Calculated properties

formula & symmetry & case & theory & remark & result \\
\hline
amorphous In-Ga-Zn oxide (In:Ga:Zn = 5:1:6) & - & O atom (bonded to 4 In; 3.08 Å from the defect) at an O vacancy holding two H (charge 0; as two H on metals; the missing O was bonded to 1 In and 2 Zn; nearest metals Zn at 1.9 Å, In at 2.1 Å, Zn at 2.1 Å, Zn at 2.8 Å and Zn at 3.0 Å) & LAK on r2SCAN geometries & such values missed their lab check; a learned potential made the glass; includes a lasting rearrangement of the glass & electric quadrupole coupling constant C_Q of the O-17 nucleus -1.79 MHz \\
amorphous indium gallium zinc oxide with an atomic ratio of In:Ga:Zn = 1:1:4 & - & Zn atom (bonded to 4 O; 2.49 Å from the defect) at an O vacancy holding two H (charge +2; as one H on metal and a hydroxyl; the missing O was bonded to 2 In and 2 Zn; nearest metals In at 1.9 Å, Zn at 2.1 Å, Zn at 2.2 Å, Ga at 3.1 Å and In at 3.2 Å) & r2SCAN & such values missed their lab check; a learned potential made the glass & zinc-67 quadrupolar coupling C_Q 18.9 MHz; quadrupolar asymmetry parameter η_Q 0.59 \\
first intermediate in the aqueous cleavage of the Si-As bond of SiF3-AsH2 (a cluster model of arsenic-doped silicon) by HF & - & 3 further explicit waters, etchant at 1 mol/L, associative path; at this point: adduct & ωB97M-V/SMD//B3LYP-D4 & - & Si-As WBO (bond to leaving group) 0.91; IAO partial charge of the central Si 1.75 e; net atomic charge of the leaving As from IAO population analysis -0.14 e \\
stibnite antimony trisulfide & Pnma & carbon-for-antimony substitution, 4c Wyckoff site, 5 S neighbors at an average of 2.70 Å, chemical potentials referenced to the elemental phases (Δμ_i = 0) & r2SCAN+rVV10 with HSE06 band edges & not checked against measurements & defect formation enthalpy with the Fermi energy at midgap 2.91 eV; favoured charge state with the Fermi energy at the middle of the band gap 1 e \\
Pt2Al3 & P-3m1 & isolated [2-1-10] wire in vacuum, 0.58 nm in diameter,, 7 atoms/cell, cell formula Al4Pt3 & PBEsol on rescaled r2SCAN geometries & functionals differ widely on its moments & electronic density of states at the Fermi energy, N(E_F) 0.829 states/(eV atom) \\
quartz (silica) & P3_221 & germanium-for-silicon substitution next to potassium in an interstitial position, charge 0, spin 1/2, about C1 symmetry, nucleus: K with 8 O at 2.43 to 2.88 Å, part of the defect, 3.09 Å from the atom with the most spin & r2SCAN on HSE06 geometries & this charge is never the stable one & quadrupole coupling constant C_Q of ³⁹K -4.93 MHz; Voronoi spin population of the atom 0.001 electrons \\
β-Si3N4(0001) with NH2 and NH coverages of 6.0 and 6.0 nm⁻² & - & band of the bend of NH bonded to two Si (one mode per cell) at the reacting site after the step N-HfCl(NH2)2* + NH3 → N-Hf(NH2)3* + HCl (earlier: HfCl4 binds at N-H and loses Cl as HCl, then NH3 replaces the grafted group's Cl with NH2, releasing HCl (twice)), in-plane cell area of 1.5 nm² & PBEsol & not checked against measurements; the product may have lower forms & IR intensity per cell from the dynamic dipole normal to the surface 0.0 km/mol \\
Os2Al3 & I4/mmm & free-standing 1.1 nm thick (110) film, 5 atomic layers, 300 K, current along [1-1-1] & PBEsol on rescaled r2SCAN geometries & not checked against measurements & G_ball/W 7.08 G₀/nm; conductance per unit cross-section in the ballistic limit 0.500 ×10¹⁵ S/m²; Sharvin conductance per unit area relative to the bulk value 1.61; bulk-normalized conductivity (CRTA, same τ as bulk) 1.21 \\
attack of H3PO4 on SiF3-OZr(OH)3 (a cluster representing zirconium silicate) that breaks the Si–O bond in water & - & microsolvated by 3 extra waters, 1 mol/L etchant, associative route & PBE0-D3(BJ)/SMD//B3LYP-D4 & this method missed its lab check; rough, as its top isn't a saddle; the metal has fewer neighbors than in many solids, so may react far more easily than its film; the metal may hold too few waters; forms with a further bridge, which can be much lower, were left out & activation free energy at 25 °C (largest rise from the reactants or any earlier minimum) 58.8 kJ/mol; log10 of the pseudo-first-order Eyring rate constant per bond in s⁻¹ at 25 °C and 1 mol/L etchant 2.5 \\
polar orthorhombic (Pca21) Hf0.5Zr0.5O2 with Al on 6.25% of the cation sites, Ti on 3.12% of the cation sites and compensating vacancies on 1.56% of the O sites & - & stress-free, one quasi-random Zr15Hf14Al2TiO63 cell, uniform polarization reversal through the tetragonal structure & LDA & the same calculation in r2SCAN+rVV10 missed its lab check; the tetragonal structure is distorted; real films switch at far lower fields & intrinsic E_c from the steepest slope of the path (forward) 9.6 MV/cm; ideal coercive field from the steepest point of the switching energy profile, backward 6.9 MV/cm \\
gaseous BH(OMe)2 & - & name: dimethoxyborane & binary-encounter-Bethe (BEB) theory on Hartree-Fock orbitals with an ωB97M-V threshold & this method missed its lab check & peak total electron-impact ionisation cross-section 10.2 Å² \\
m-zirconia & - & lanthanum-for-zirconium substitution next to a scandium-for-zirconium substitution, charge -1, spin 1/2, about C1 symmetry, nucleus: La with 7 O at 2.25 to 2.48 Å, part of the defect, 2.37 Å from the atom with the most spin & r2SCAN on HSE06 geometries & this charge is never the stable one; the isotropic part lacks core polarization & isotropic hyperfine constant a_iso of ¹³⁹La 147 MHz; b(¹³⁹La) (A∥ = a_iso + 2b) 37.3 MHz \\
aqueous cleavage of the Si-Sb bond of SiF3-SbH2 (a cluster model of antimony-doped silicon) by F⁻ & - & microsolvated by 3 extra waters, 1 mol/L etchant, associative route & PBE0-D3(BJ)/SMD//B3LYP-D4 & this method missed its lab check & G_rel of the reactant complex (RC) at 25 °C, with the infinitely separated reactants set to zero 35.9 kJ/mol; G_rel of the 1st intermediate (adduct, T = 25 °C, referenced to separated reactants) -12.5 kJ/mol; ΔG‡(TS2) with respect to the separated reactants for Si–O bond formation at 25 °C 12.6 kJ/mol; Gibbs free energy change from the separated reactants to the second intermediate, an adduct, at 25 °C 3.2 kJ/mol; G(TS3, Si-Sb breaking) − ΣG(isolated reactants) at 25 °C 23.8 kJ/mol; free-energy change for forming the third intermediate (cleaved bond, new group at the reaction centre) from the separated reactants at 25 °C -3.4 kJ/mol \\
Ni (nickel) & Fm-3m & freestanding 1.8-nm-thick (111)-oriented thin film, 9-atomic-layer-thick film & RPBE on rescaled PBEsol geometries & this method missed its lab check on elements' work functions & work function 4.81 eV \\
bare Co(0001) slab & - & C atom (in C2H6Al; bonded to 3 H and Al; C-Al 2.02 Å) of the adsorbed product of the step AlHMe2 → AlMe2* + H*, surface coverage 1.19 nm⁻² & PBEsol ΔSCF on r2SCAN+rVV10 geometries & not checked against measurements; the product may have lower forms & core-level C 1s binding-energy shift (relative to C bonded to 3 H and Al in gaseous AlHMe2, after adding the adsorbate-free surface's work function) -1.51 eV \\
initially bare tetragonal SrTiO3(001), SrO-ended, after adsorbing 2.5 HBr per nm² & - & reaction HBr(g) → HBr(surface, split or whole), 1.21 nm² cell & r2SCAN+rVV10 & not checked against measurements & average ΔE of reaction over the coverage range from zero to the present coverage -2.58 eV; coverage-averaged reaction energy, 0.8 nm⁻² → this coverage -2.44 eV \\